DFT results

HSE03 run on Mg2Sc2Cu (space group I4/mmm), uniaxial strain ε = -0.5% along [100] finished: average DOS within approximately ±0.2 eV of the Fermi level = 0.479 states/eV per atom
LDA (VWN) run on PtPd3 (space group I4/mmm) finished: average DOS within approximately ±0.2 eV of the Fermi level = 2.086 states/eV per atom, average band velocity magnitude at EF = 2.620 10⁵ m/s
r2SCAN run on CaMgGa2Al (space group I-4m2) finished: average DOS within approximately ±0.2 eV of the Fermi level = 0.216 states/eV per atom, direction-averaged Drude plasma frequency = 4.644 eV, ħω_p,ab = 5.147 eV, Drude plasma frequency for light polarized along c = 3.422 eV, ρ × λ (directional average) = 20.89 10⁻¹⁶ Ω m², basal-plane resistivity scaling figure of merit (ρ0λ) = 17.21 10⁻¹⁶ Ω m²
EV93 run on TaGe2 (space group P6222), +1.5% shear strain between [0001] and [1-100] finished: average DOS within approximately ±0.2 eV of the Fermi level = 0.369 states/eV per atom
LDA (VWN) run on Cu6GaGe (space group P-6m2) finished: average DOS within approximately ±0.2 eV of the Fermi level = 0.316 states/eV per atom
LDA run on Ca2Fe2Ge2C (space group C2/m) finished: average DOS within approximately ±0.2 eV of the Fermi level = 0.454 states/eV per atom
optB86b-vdW run on CdZnSn2Bi4 (space group I-4), at a pressure of 4.5 GPa finished: average DOS within approximately ±0.2 eV of the Fermi level = 0.090 states/eV per atom
r²SCAN+D3(BJ) run on ZrNbVW (space group F-43m), using the TiNbVW cell parameters finished: average DOS within approximately ±0.2 eV of the Fermi level = 1.283 states/eV per atom, average band velocity magnitude at EF = 4.672 10⁵ m/s, direction-averaged Drude plasma frequency = 7.413 eV, ρ × λ (directional average) = 4.836 10⁻¹⁶ Ω m²
PBEsol run on Ga4NAs2Bi (space group I-42m) finished: average DOS within approximately ±0.2 eV of the Fermi level = 0.102 states/eV per atom, GH = 42.12 GPa, E_VRH = 106.7 GPa, elastic modulus C11 = 116.6 GPa, elastic modulus C12 = 54.40 GPa, elastic modulus C13 = 59.07 GPa
vdW-DF-cx run on Ta2FeCoPt4 (space group Cmmm) finished: average DOS within approximately ±0.2 eV of the Fermi level = 0.725 states/eV per atom, spin polarisation near the Fermi level = -53.45 %, maximum local spin moment = 2.274 μ_B
PBEsol run on CaPt3Al2 (space group P6/mmm) finished: average DOS within approximately ±0.2 eV of the Fermi level = 0.258 states/eV per atom, GH = 80.89 GPa, E_VRH = 205.4 GPa, elastic modulus C11 = 258.5 GPa, elastic modulus C12 = 74.84 GPa, elastic modulus C13 = 93.62 GPa
r2SCAN run on Zr2N (space group Pnnm) finished: average DOS within approximately ±0.2 eV of the Fermi level = 0.443 states/eV per atom
r2SCAN run on In3BN2P2 (space group P3m1) finished: average DOS within approximately ±0.2 eV of the Fermi level = 0.088 states/eV per atom
GAM run on Pd2CuAl (space group I4/mmm) finished: average DOS within approximately ±0.2 eV of the Fermi level = 0.388 states/eV per atom, average band velocity magnitude at EF = 7.329 10⁵ m/s
PBEsol run on Ba4CoCuAg2N2 (space group I4/mmm) finished: average DOS within approximately ±0.2 eV of the Fermi level = 0.480 states/eV per atom, GH = 29.36 GPa, E_VRH = 75.29 GPa, elastic modulus C11 = 78.22 GPa, elastic modulus C12 = 44.53 GPa, elastic modulus C13 = 24.73 GPa
HSE06 run on LaAgSb (space group P-6m2) finished: average DOS within approximately ±0.2 eV of the Fermi level = 0.619 states/eV per atom, average band velocity magnitude at EF = 4.160 10⁵ m/s, GH = 39.66 GPa, E_VRH = 99.75 GPa, VRH Poisson's ratio = 0.258, speed of sound (longitudinal, polycrystalline) = 4.023 km/s